Computed values

Formula  Symmetry  Case  Functional  Remark  Result  expt.
orthorhombic tridymite (silicon(IV) oxide)  C222₁, orthorhombic  -1% uniaxial strain parallel to [010]  PBE  -  theoretical energy gap 5.53 eV  unstrained SiO2 (amorphous, fused silica): band gap 9.0 eV (298 K)
α′-Ag₃In  -  -  WC  -  formation energy per atom -0.04 eV per atom  -
orthorhombic HfTiNb₂Si₈  Imm2, orthorhombic  -  MACE-MPA-0 (machine-learned potential)  -  Hill shear modulus 94.94 GPa; isotropic Young's modulus in the Voigt–Reuss–Hill (VRH) scheme 239.5 GPa; ν (Hill average) 0.262; aggregate compressional wave velocity V_P 7.102 km/s; transverse wave speed c_T in a polycrystalline solid 4.036 km/s; elastic Debye temperature θ_D 540.2 K  -
Nb3ReS4Se4  P3m1  -1% biaxial strain in the (0001) plane  rev-vdW-DF2  -  N(E) within ~0.4 eV of E_F 0.676 states/eV per atom  -
B5NP4  Cm  -1% uniaxial strain along [010]  PBEsol  -  electron effective mass m* 0.38 m0  -
LiSbS2  I41/amd  -  PBEsol  -  relative total energy (P3m1 phase taken as zero) -124.6 meV/atom  -
WMoO₆  -  2D form  HSEsol  doubtful  ionisation energy 9.99 eV  -
orthorhombic Al₂SiO₅  Pnma, orthorhombic  keeping the Ga₂SiO₅ lattice  PBE  -  hole conductivity effective mass (directional harmonic mean) 2.689 m0  -